First-principles data

CoB [P63/mmc] / WC / density of states within about 0.2 eV of the Fermi level: 0.195 states/eV per atom / mean Fermi velocity: 5.341 10⁵ m/s
Fe5Co3Pt2 [P4/mmm] / LDA / density of states within about 0.2 eV of the Fermi level: 0.918 states/eV per atom / spin polarisation near the Fermi level: -52.40 % / largest spin moment on one atom: 2.756 μB
fcc Pt / GGA-PBE / density of states within about 0.2 eV of the Fermi level: 1.883 states/eV per atom / mean Fermi velocity: 4.087 10⁵ m/s
Ag3Cu3Sn2 [Pm], -2% biaxial strain in the (100) plane / GGA-PBE / density of states within about 0.2 eV of the Fermi level: 0.288 states/eV per atom / energy relative to the unstrained cell: 4.349 meV/atom / mean in-plane stress, positive in tension: -2.203 GPa
HfZrTiN3 [P3m1], -0.5% biaxial strain in the (0001) plane / vdW-DF-C09 / density of states within about 0.2 eV of the Fermi level: 0.329 states/eV per atom
Au3Si [Fm-3m] / GGA-PBEsol / density of states within about 0.2 eV of the Fermi level: 0.183 states/eV per atom / mean Fermi velocity: 11.55 10⁵ m/s
cubic PbMoO3, at 4 GPa / GGA-PBEsol / density of states within about 0.2 eV of the Fermi level: 0.391 states/eV per atom
TiHfSi4 [F222], on the lattice of TiTaSi4 / r²SCAN / density of states within about 0.2 eV of the Fermi level: 0.308 states/eV per atom
IrCu2 [I4/mmm] / GGA-PBEsol / density of states within about 0.2 eV of the Fermi level: 0.905 states/eV per atom / mean Fermi velocity: 3.718 10⁵ m/s
ScGaTe3 [P3m1] / r2SCAN+SOC / density of states within about 0.2 eV of the Fermi level: 0.152 states/eV per atom
TaSnSe4 [P-3m1], +1.5% biaxial strain in the (0001) plane / optB88-vdW / density of states within about 0.2 eV of the Fermi level: 0.428 states/eV per atom / energy relative to the unstrained cell: 4.920 meV/atom / mean in-plane stress, positive in tension: 1.899 GPa
Ti3V3GeSi2 [P-62m] / WC / density of states within about 0.2 eV of the Fermi level: 1.073 states/eV per atom / spin polarisation near the Fermi level: 37.89 % / largest spin moment on one atom: 0.404 μB
InBSb2 [P3m1], at 1.5 GPa / GGA-PBE / density of states within about 0.2 eV of the Fermi level: 0.271 states/eV per atom / mean Fermi velocity: 4.727 10⁵ m/s
CoPt [Pm-3m], on the lattice of CoFe / GGA-PBEsol / density of states within about 0.2 eV of the Fermi level: 1.771 states/eV per atom / spin polarisation near the Fermi level: -45.33 % / elastic constant C11: 306.1 GPa / elastic constant C12: 567.4 GPa / elastic constant C44: 263.6 GPa / largest spin moment on one atom: 1.173 μB [experiment: unstrained CoPt (CuAuI type, P4/mmm): ordered moment 1.6 μB (for Co, ordered)]
Ti2SiGe [P2/m], -2.4% uniaxial strain along [100] / GGA-PBE / density of states within about 0.2 eV of the Fermi level: 0.569 states/eV per atom / energy relative to the unstrained cell: 3.654 meV/atom / uniaxial stress, positive in tension: -3.473 GPa
Co3Sn3Si [Cm] / WC / density of states within about 0.2 eV of the Fermi level: 0.600 states/eV per atom
Ta [Im-3m], at 5 GPa / r²SCAN / density of states within about 0.2 eV of the Fermi level: 1.224 states/eV per atom / mean Fermi velocity: 6.360 10⁵ m/s / Drude plasma energy (mean over directions): 9.097 eV / resistivity times mean free path, ρλ (mean over directions): 4.223 10⁻¹⁶ Ω m² [experiment: Ta (Im-3m) at ambient pressure: plasma energy 6.2 eV]
Ti2AgCu [P4mm], +2.25% shear strain between [001] and [100] / GGA-PBEsol / density of states within about 0.2 eV of the Fermi level: 0.583 states/eV per atom / mean Fermi velocity: 3.704 10⁵ m/s / energy relative to the unstrained cell: 2.283 meV/atom / shear stress: 2.102 GPa
Pb2NbSnO6 [P4/mmm] / GGA-PBE / density of states within about 0.2 eV of the Fermi level: 0.317 states/eV per atom
TaMoS4, nanosheet / PBE+SOC / density of states within about 0.2 eV of the Fermi level: 0.446 states/eV per atom
Pb2RuNbO6 [P4/mmm], +2% biaxial strain in the (001) plane / GGA-PBE / density of states within about 0.2 eV of the Fermi level: 0.306 states/eV per atom / spin polarisation near the Fermi level: -56.22 % / largest spin moment on one atom: 0.858 μB / energy relative to the unstrained cell: 10.52 meV/atom / mean in-plane stress, positive in tension: 6.388 GPa
NbGe2Sb [R3m], on the lattice of VGe2Sb / PBE+SOC / density of states within about 0.2 eV of the Fermi level: 0.471 states/eV per atom / mean Fermi velocity: 3.667 10⁵ m/s
MoSb [P-6m2] / GGA-PBE / density of states within about 0.2 eV of the Fermi level: 0.503 states/eV per atom / mean Fermi velocity: 5.053 10⁵ m/s
Ni2AlSb [P4mm], +3% biaxial strain in the (100) plane, other dimensions held / GGA-PBEsol / density of states within about 0.2 eV of the Fermi level: 0.443 states/eV per atom / mean Fermi velocity: 4.637 10⁵ m/s
black As, +1.5% uniaxial strain along [001] / r²SCAN / density of states within about 0.2 eV of the Fermi level: 0.046 states/eV per atom
B27 TiSi, +3.6% shear strain between [100] and [010] / r²SCAN / density of states within about 0.2 eV of the Fermi level: 0.281 states/eV per atom
Ti4WC5 [R-3m] / GGA-PBE / density of states within about 0.2 eV of the Fermi level: 0.240 states/eV per atom
Mg3Al [Pm-3m] / LDA / density of states within about 0.2 eV of the Fermi level: 0.406 states/eV per atom / mean Fermi velocity: 10.37 10⁵ m/s
InAuO [P4/mmm] / PBEsol+SOC / density of states within about 0.2 eV of the Fermi level: 0.350 states/eV per atom / mean Fermi velocity: 6.006 10⁵ m/s
MoSiC2 [P3m1], -1.5% uniaxial strain along [0001] / r²SCAN / density of states within about 0.2 eV of the Fermi level: 0.303 states/eV per atom / mean Fermi velocity: 3.467 10⁵ m/s / energy relative to the unstrained cell: 3.430 meV/atom / uniaxial stress, positive in tension: -6.283 GPa
CaMoTe2Cl [I-4m2] / LDA / density of states within about 0.2 eV of the Fermi level: 0.792 states/eV per atom
WMo5 [P4/mmm], -1.6% uniaxial strain along [001] / LDA / density of states within about 0.2 eV of the Fermi level: 0.571 states/eV per atom / energy relative to the unstrained cell: 5.330 meV/atom / uniaxial stress, positive in tension: -7.084 GPa